Simulation summary

RbTl(SeO4)2 (P321) by DFT (r2SCAN) -> total magnetic moment per atom 0.00 μB/atom
Na3Cu3N2 (R32, no. 155) by DFT (r2SCAN) -> total magnetic moment per atom 0.00 μB/atom
La3Bi (Pm-3m, no. 221) by DFT (r2SCAN) -> total magnetic moment per atom 0.00 μB/atom
defect chalcopyrite ZnGa2Se4 (I-4) by r²SCAN+rVV10 -> total magnetic moment per atom 0.00 μB/atom
Sb2PoTe2 (P-3m1, no. 164) by r²SCAN+D4 -> total magnetic moment per atom 0.00 μB/atom
AuCu3-type ScGa3 by DFT (r2SCAN) -> total magnetic moment per atom 0.00 μB/atom
WCrP2 (P63/mmc) by DFT-PBEsol -> total magnetic moment per atom 0.00 μB/atom
ScPtAs (F-43m, no. 216) by DFT (r2SCAN) -> total magnetic moment per atom 0.00 μB/atom
Na3PO3Se (R3c) by r²SCAN+rVV10 -> total magnetic moment per atom 0.00 μB/atom
NiZrTiN2 (I4mm, no. 107) by DFT (r2SCAN) -> total magnetic moment per atom 0.00 μB/atom
half-Heusler HfPdSn (F-43m) by DFT (r2SCAN) -> total magnetic moment per atom 0.00 μB/atom
KLiSiF6 (P312) by DFT (r2SCAN) -> total magnetic moment per atom 0.00 μB/atom
NbBeZn (Imma, no. 74) by DFT-PBE -> total magnetic moment per atom 0.00 μB/atom
Ca4TiN4 (P-1) by DFT (r2SCAN) -> total magnetic moment per atom 0.00 μB/atom
Cs3LaCu2Te4 (C2/m, no. 12) by r²SCAN+rVV10 -> total magnetic moment per atom 0.00 μB/atom
Pd5ZnSe (P4/mmm, no. 123) by DFT (r2SCAN) -> total magnetic moment per atom 0.00 μB/atom
KPtC3Sb (P-3m1, no. 164) by DFT (r2SCAN) -> total magnetic moment per atom 0.00 μB/atom
VAsP (C2/m, no. 12) by DFT (r2SCAN) -> total magnetic moment per atom 0.00 μB/atom
NaScCr2O8 (I-4m2, no. 119) by DFT (r2SCAN) -> total magnetic moment per atom 0.00 μB/atom
Mg3SnBr6Cl2 (P-3m1) by r²SCAN+rVV10 -> total magnetic moment per atom 0.00 μB/atom
NaAl5Ge (I4/mmm, no. 139) by r²SCAN+rVV10 -> total magnetic moment per atom 0.00 μB/atom
CdGa2SiN4 (I-42m, no. 121) by hybrid DFT (HSE06) -> total magnetic moment per atom 0.00 μB/atom
ZnWN2 (P63/mmc) by hybrid DFT (HSE06) -> total magnetic moment per atom 0.00 μB/atom
BeScON (P3m1, no. 156) by DFT (r2SCAN) -> total magnetic moment per atom 0.00 μB/atom